Calculated properties

According to PBEsol, NiRh₂ (P3̄m1, No. 164) (remark: without LO-TO splitting) has a highest Γ-point phonon frequency of 268 cm⁻¹.
At the HSE06 level, Pd₆TaMg (P4/mmm, No. 123) shows a lowest optical phonon frequency at Γ (imaginary shown as negative) of 100.3 cm⁻¹.
According to r2SCAN-L, GeSi7C2 (Imm2) (+2.25% shear strain between [010] and [001]) has a DOS within ~0.2 eV of EF of 0.053 states/eV per atom.
At the MACE-MPA-0 (machine-learned potential) level, Ru₄ReV₅ (P4/mmm, No. 123) shows a formation energy of -0.26 eV/atom.
According to sX-LDA, K4Na2SbBi (P-6m2) has an average volume per atom of 36.4 Å3/atom.
At the r2SCAN level, KNiRhCl6 (P-31c) (remark: doubtful: it includes the strain energy of another functional's geometry) shows a formation energy of -1.23 eV/atom.
At the rev-vdW-DF2 level, HfSbTe4 (C2/m) shows a calculated E_gap of 0.00 eV.
According to DSH, C₂As₂F₁₂N₂Te₄ (P2₁/c, No. 14) has a calculated E_gap of 3.24 eV.